Computed values

ScMnSi in P4/nmm by r2SCAN+rVV10 → density of states within about 0.4 eV of the Fermi level 0.612 states/eV per atom, spin polarisation near the Fermi level -10.04 %, largest spin moment on one atom 2.571 μB
DyOs2Si2 in No. 139 by r2SCAN meta-GGA → density of states within about 0.4 eV of the Fermi level 1.071 states/eV per atom, spin polarisation near the Fermi level -51.70 %, largest spin moment on one atom 4.625 μB
Ta2Fe3Ni in No. 166, Sn_Ta center, site fraction 1/8 by DFT (PBEsol) → density of states within about 0.4 eV of the Fermi level 1.024 states/eV per atom, spin polarisation near the Fermi level -1.01 %, net spin moment of the cell 13.74 μB, largest spin moment on one atom 1.445 μB
Ti5In2Sn in No. 139, In_Ti⁰ center (next to 4 Sn and 8 Ti), 40-atom host supercell by DFT (PBEsol) → density of states within about 0.4 eV of the Fermi level 0.998 states/eV per atom
Sb3Se4 in No. 166 by HSE06+D3(BJ) → density of states within about 0.4 eV of the Fermi level 0.333 states/eV per atom
MgFeRh4Al2 in No. 123, V_Fe⁰ center, 32-atom host supercell by optB88-vdW → density of states within about 0.4 eV of the Fermi level 0.451 states/eV per atom, spin polarisation near the Fermi level 4.35 %, net spin moment of the cell 12.22 μB, largest spin moment on one atom 3.065 μB
TiNbFe4 in F-43m, neutral Nb-on-Ti antisite, 24-atom cell by r2SCAN+rVV10 (remark: doubtful) → density of states within about 0.4 eV of the Fermi level 0.885 states/eV per atom, spin polarisation near the Fermi level 10.42 %, net spin moment of the cell 31.11 μB, largest spin moment on one atom 2.473 μB
MgPd2Zn in No. 123, V_Mg⁰ center, 32-atom host supercell by r2SCAN meta-GGA → density of states within about 0.4 eV of the Fermi level 0.249 states/eV per atom
HfAlC2 in No. 123 by DFT-LDA → density of states within about 0.4 eV of the Fermi level 0.532 states/eV per atom
Sc6Zn5Si in No. 65 by HSE06 hybrid DFT → density of states within about 0.4 eV of the Fermi level 0.499 states/eV per atom
Ni8SiGe7 in No. 146 by r2SCAN meta-GGA → density of states within about 0.4 eV of the Fermi level 0.433 states/eV per atom, energy of mixing from NiSi and NiGe in the P213 structure 6.322 meV/atom
MnSn2SbO8 in No. 65, V_O⁰ center (next to 1 Mn, 1 Sb and 1 Sn), 24-atom host supercell by PBEsol+SOC → density of states within about 0.4 eV of the Fermi level 0.091 states/eV per atom, net spin moment of the cell 7.997 μB, largest spin moment on one atom 3.564 μB, largest orbital moment on one atom, in size 0.013 μB
Fe3Al in P4/mmm by optB88-vdW → density of states within about 0.4 eV of the Fermi level 1.067 states/eV per atom, spin polarisation near the Fermi level -13.26 %, largest spin moment on one atom 2.282 μB; vs experiment: Fe3Al (ordered bcc, Fm-3m): ordered moment = 2.14 μB (for Fe, Fe site with eight Fe neighbours)
TaRhCo2 in No. 123, Ni_Rh center, x_Ni = 25% by DFT (PBEsol) (remark: doubtful: the average over energy may be far from the value at the Fermi level itself, and can even change the other way) → density of states within about 0.4 eV of the Fermi level 0.938 states/eV per atom
BaLaSi2 in No. 11, Lu_Ba center, site fraction 1/8 by r2SCAN meta-GGA → density of states within about 0.4 eV of the Fermi level 0.646 states/eV per atom
FeCuGe4 in No. 69, Mo_Fe center, site fraction 1/4 by r2SCAN meta-GGA → density of states within about 0.4 eV of the Fermi level 0.427 states/eV per atom
VNi2Te3 in No. 11 by HSE06+D3(BJ) → density of states within about 0.4 eV of the Fermi level 0.376 states/eV per atom
LaScZn4 in No. 216, Ti_Sc center, site fraction 1/4 by DFT-LDA → density of states within about 0.4 eV of the Fermi level 0.756 states/eV per atom, spin polarisation near the Fermi level 6.88 %, net spin moment of the cell 1.571 μB, largest spin moment on one atom 0.937 μB
HfZrSe2Te2 in P-3m1, neutral Zr vacancy, 48-atom cell by HSE06+D3(BJ) (remark: doubtful: the cell, or its vacuum, may be too small for this result) → density of states within about 0.4 eV of the Fermi level 0.092 states/eV per atom
ZrZn3 in P63/mmc by HSE06 hybrid DFT → density of states within about 0.4 eV of the Fermi level 0.326 states/eV per atom
LaCu2Zn10 in No. 2, O_i⁰ center, 26-atom host supercell by BEEF-vdW → density of states within about 0.4 eV of the Fermi level 0.331 states/eV per atom
β-WB in No. 63, P_B center, x_P = 25% by HSE06 hybrid DFT → density of states within about 0.4 eV of the Fermi level 0.327 states/eV per atom
SrCa2Zn9 in No. 12, Sc_Ca center, site fraction 1/6 by HSE06 hybrid DFT → density of states within about 0.4 eV of the Fermi level 0.369 states/eV per atom
TaMo2C2 in C2/m by WC → density of states within about 0.4 eV of the Fermi level 0.501 states/eV per atom